First-principles data

PET-OMAD-S (machine-learned potential) gives trigonal YBa2S3 (space group P-3m1) an arithmetic mean of the Voigt and Reuss shear moduli of 33.58 GPa, a Young's modulus (Voigt–Reuss–Hill average) of 85.12 GPa, an elastic stiffness coefficient c11 of 99.40 GPa, an elastic stiffness coefficient c12 of 31.08 GPa, an elastic stiffness coefficient c13 of 47.59 GPa and an elastic stiffness coefficient c33 of 99.61 GPa.